Calculated properties

PBEsol predicts that CdZn2S2Se in I-4m2 (-1% uniaxial strain along [100]) has a computed band gap of 1.22 eV.
Stillinger-Weber (force field) gives HgCdSTe in R3m, rhombohedral a shear modulus (Hill average) of 20.79 GPa, a Young's modulus (Hill average) of 54.73 GPa, an elastic constant C11 of 76.00 GPa, an elastic constant C12 of 34.64 GPa, an elastic constant C13 of 34.58 GPa and an elastic constant C33 of 88.18 GPa.
r2SCAN+D3(BJ) gives TaMo₃S₇Te in Cm, monoclinic (-1.5% biaxial (100) strain at constant perpendicular cell length) an energy relative to the unstrained cell of 7.514 meV/atom and a mean in-plane stress, positive in tension of -4.059 GPa.
PBEsol predicts that Co₃PdSi₄ in R3, rhombohedral ((101̄0) plane strained biaxially by +1%) has a volume of 11.5 Å³ per atom.